Within harmonic transition-state theory on RPBE//rev-vdW-DF2, the Al$_{3}$Ti(110) surface reaction Ti(CH$_{3}$)Cl$_{3}$* → Ti(CH$_{3}$)Cl$_{2}$* + Cl* (Al-terminated slab, 17.1 at./nm² of preadsorbed Al) (1.4 nm² surface supercell) (remark: DFT didn't follow the whole path; may be too fast, as any rise to the separated fragments isn't counted) is found to have a log10 of the reactive sticking coefficient at 300 °C of -9.9.
Within harmonic transition-state theory on optB88-vdW//rev-vdW-DF2, the reaction Si2H6* → SiH3SiH2* + H* on Si-terminated NbSi2(10-12) precovered with 16.3 F per nm² (1.53 nm² cell) (remark: the same calculation in rev-vdW-DF2 missed its lab check on clean surfaces' barriers; the layer has a lower arrangement that the search missed; the surface itself rearranges; the layer rearranges into a higher form than its reference, and a lower one may exist; may include a further rebuilding of the surface) is found to have a base-10 logarithm of the reaction probability per incident gas molecule at 300 °C, if not blocked by the layer of -14.7.
the reaction Rh(CH2CHCHCH2)(Cp)* → Rh(CH2CHCHCH)(Cp)* + H* on Rh(111) precovered with 10.2 O per nm² (1.57 nm² surface supercell) was studied in harmonic transition-state theory on RPBE//rev-vdW-DF2 (remark: any barrier to entering the layer is left out; may be too fast, as any rise to the separated fragments isn't counted), where its base-10 logarithm of the reaction probability per incident gas molecule at 300 °C, if not blocked by the layer equals -18.2.
the reaction Sc(Me-amd)3* → Sc(Me-amd)2* + Me-amd* on Al/Sc-terminated Al3Sc(111) precovered with 3.4 C2H5 per nm² (2.03 nm² cell, Me-amd: N,N'-dimethylacetamidinate) was studied in harmonic transition-state theory on RPBE//rev-vdW-DF2 (remark: the saddle has no imaginary mode on a rigid slab; may be too fast, as any rise to the separated fragments isn't counted), where its base-10 logarithm of the reaction probability per incident gas molecule at 300 °C, if not blocked by the layer equals -40.9.
Within harmonic transition-state theory on RPBE//rev-vdW-DF2, the reaction Ti(CH3)2Cp2* → Ti(CH3)Cp2* + CH3* on Si-terminated C54-TiSi2(111) precovered with 8.8 Cl per nm² (1.82 nm² surface supercell) (remark: the barrier may be far too high, as the path may not begin at the reactant's lowest pose; the surface itself rearranges; counts from the reactant's rearranged layer; the top may be too high, as its layer is in a higher form than the reactant's; may include a further rebuilding of the surface; any barrier to entering the layer is left out; no saddle, and the path may rise further; may be too fast, as any rise to the separated fragments isn't counted) is found to have a base-10 logarithm of the reaction probability per incident gas molecule at 300 °C, if not blocked by the layer of -20.8.
the reaction AlH3(N(CH3)3)* → AlH2(N(CH3)3)* + H* on Mo(110) precovered with 3.6 N(CH3)2 per nm² (1.12 nm² surface supercell) was studied in harmonic transition-state theory on optB88-vdW//rev-vdW-DF2 (remark: the same calculation in rev-vdW-DF2 missed its lab check on clean surfaces' barriers; the layer rearranges into a higher form than its reference, and a lower one may exist; may be too fast, as any rise to the separated fragments isn't counted), where its base-10 logarithm of the reaction probability per incident gas molecule at 300 °C, if not blocked by the layer equals 0.0.
Within harmonic transition-state theory on rev-vdW-DF2, the reaction HCl* → Cl* + H* on Si-terminated CoSi$_{2}$(111) precovered with 9.9 Cl per nm² (1.12 nm² surface supercell) (remark: this method missed its lab check on clean surfaces' barriers; the layer has a lower arrangement that the search missed; the surface itself rearranges; counts from the reactant's rearranged layer; may include a further rebuilding of the surface) is found to have a base-10 logarithm of the reaction probability per incident gas molecule at 300 °C, if not blocked by the layer of -9.9.
Within harmonic transition-state theory on rev-vdW-DF2, the reaction Rh(CH2CHCH2)(CO)2* → Rh(CO)2* + CH2CHCH2* on Si-terminated MnP-type RhSi(011) (axes b < a < c) precovered with 20.2 Rh per nm² (1.58 nm² surface supercell) (remark: this method missed its lab check on clean surfaces' barriers; the surface itself rearranges; may be too fast, as any rise to the separated fragments isn't counted) is found to have a log10 of the reactive sticking coefficient at 300 °C of 0.0.
Within harmonic transition-state theory on RPBE//rev-vdW-DF2, CH$_{3}$CH(CH$_{3}$)OH* → CH$_{3}$CH(CH$_{2}$)OH* + H*, Ru(0001), 3.1 Me-amd nm⁻² precoverage (1.59 nm² cell, Me-amd: N,N'-dimethylacetamidinate) (remark: the barrier may be too high, as the path starts above the reactants' lowest state; may be too fast, as any rise to the separated fragments isn't counted) is found to have a base-10 logarithm of the reaction probability per incident gas molecule at 300 °C, if not blocked by the layer of -29.1.
the reaction HCl* → Cl* + H* on Al-terminated RuAl(100) precovered with 5.6 Cl per nm² (1.07 nm² surface supercell) was studied in harmonic transition-state theory on r2SCAN+rVV10//rev-vdW-DF2 (remark: the same calculation in rev-vdW-DF2 missed its lab check on clean surfaces' barriers; the search may have missed a lower arrangement of the layer; any barrier to entering the layer is left out), where its base-10 logarithm of the reaction probability per incident gas molecule at 300 °C, if not blocked by the layer equals 0.0.
Within harmonic transition-state theory on rev-vdW-DF2, the reaction N2H4* → NH2NH* + H* on Ir(111) precovered with 7.8 CO per nm² (1.03 nm² cell) (remark: this method missed its lab check on clean surfaces' barriers; the layer rearranges into a higher form than its reference, and a lower one may exist; any barrier to entering the layer is left out) is found to have a base-10 logarithm of the reaction probability per incident gas molecule at 300 °C, if not blocked by the layer of 0.0.
the reaction H2* → 2 H* on Ru/Si-terminated CsCl-type RuSi(110) precovered with 8.2 Cl per nm² (0.97 nm² surface supercell) was studied in harmonic transition-state theory on RPBE//rev-vdW-DF2 (remark: the layer has a lower arrangement that the search missed; the surface itself rearranges; the search may have missed a lower arrangement of the layer), where its base-10 logarithm of the reaction probability per incident gas molecule at 300 °C, if not blocked by the layer equals -9.3.